First-principles data

We ran TASK on O vacancy in the vicinity of the a-SiO2/a-Y2O3 interface (5.6 Å from interface 1 in a-SiO2, coordinated by 2 Si) (remark: one site in one model; includes a wider rearrangement of the stack; an unsure charge correction; the same calculation in HSE06 missed its lab check) and found that its effective correlation energy U for defect charge q = +1 is -2.74 eV.

When an O vacancy near the SiO2 interface on the polar faces of 4H-SiC (model 3) (3.2 Å deep in amorphous SiO2 measured from interface 1, SiO2 on the (0001) Si face of 4H-SiC, site bonded to 2 Si atoms) is calculated with DFT-HSE06 (remark: one site in one model; this method missed its lab check), the effective correlation energy U for defect charge q = +1 is -1.49 eV, the effective correlation energy U for defect charge q = 0 is 6.42 eV and the effective correlation energy U for defect charge q = -1 is -2.09 eV.

When N on O's site near the interface of amorphous HfO2 on amorphous InGaZn4O7 (1.7 Å into the amorphous HfO2 from interface 2, at a site bonded to 3 Hf) is calculated with DFT-HSE06 (remark: one site in one model; includes a wider rearrangement of the stack; not converged with the cell's size; this method missed its lab check), the effective correlation energy U for defect charge q = +4 is 0.91 eV.

When a vacant Ge site near the interface between a pseudomorphic Si0.5Ge0.5 layer and its Si(001) substrate (in Si0.5Ge0.5, 2.1 Å from interface 1, bonded to 4 Si atoms) is calculated with DFT-r2SCAN (remark: one site in one model; a nearby site is lower; a lower state of another sort isn't counted; not converged with the cell's size; the same calculation in HSE06 missed its lab check), the effective correlation energy U for defect charge q = -1 is -0.01 eV.

When an N vacancy near the interface of a SiO2 layer on the polar faces of Al0.25Ga0.75N (3.9 Å into the Al0.25Ga0.75N from interface 1, the metal face, (0001), of Al0.25Ga0.75N against SiO2, at a site bonded to 2 Al + 2 Ga) is calculated with DFT-HSE06 (remark: one site in one model; includes a wider rearrangement of the stack; this method missed its lab check), the effective correlation energy U for defect charge q = +1 is 2.68 eV and the effective correlation energy U for defect charge q = 0 is 0.17 eV.

When O vacancy in the vicinity of the a-SiO2/a-La2O3 interface (5.8 Å from interface 2 in a-SiO2, coordinated by 2 Si) is calculated with DFT-HSE06 (remark: one site in one model; includes a wider rearrangement of the stack; not converged with the cell's size; an unsure charge correction; this method missed its lab check), the effective correlation energy U for defect charge q = +1 is -3.24 eV.

When V_Ga close to the coherent Al0.5Ga0.5N/GaN(0001) heterointerface, Al0.5Ga0.5N strained to GaN (6.0 Å inside Al0.5Ga0.5N, measured from interface 2 with the N-polar (000-1) face of GaN, bonded to 4 N) is calculated with HISS (remark: one site in one model; the defect moves or rebonds away from this site; not converged with the cell's size; the same calculation in HSE06 missed its lab check), the effective correlation energy U for defect charge q = +3 is 0.89 eV.

When a Ga vacancy near the interface of Al2O3 on As-terminated In0.5Ga0.5As(001) (5.4 Å into the In0.5Ga0.5As from interface 1, the upper As-terminated (001) face of In0.5Ga0.5As against Al2O3, at a site bonded to 4 As) is calculated with TASK (remark: one site in one model; the defect moves or rebonds away from this site; not converged with the cell's size; the same calculation in HSE06 missed its lab check), the effective correlation energy U for defect charge q = +1 is 1.31 eV, the effective correlation energy U for defect charge q = 0 is -0.57 eV and the effective correlation energy U for defect charge q = -1 is 0.05 eV.